CoSi2(111) (Si-terminated)/Ru(0001) CSL interface with Ti in place of Co, one solute atom per 0.86 nm², with Ru strained 2% and 2% to fit a 7:13 surface-cell match at 5.2° rotation; PBEsol (remark: not checked against measurements; an idealized interface, with no sites tried inside the Ru); segregation energy from its most stable form, off the lattice sites beside an empty Co site, in bulk CoSi2 (negative if bound) (most stable site) -0.99 eV
Si-terminated CoSi2(111)/N-terminated TaN(0001) (WC type) coincidence interface with W on the Co site, area per solute 0.86 nm², supercell with 7:12 surface cells, rotation angle 10.9°, in-plane strains in TaN of -2.2% and -2.2%; RPBE (remark: not checked against measurements; an idealized interface, with no sites tried inside the TaN; a lower structure may exist; the clean interface may be only metastable); segregation energy from its most stable form, off the lattice sites beside an empty Co site, in bulk CoSi2 (negative if bound) (most stable site) -2.48 eV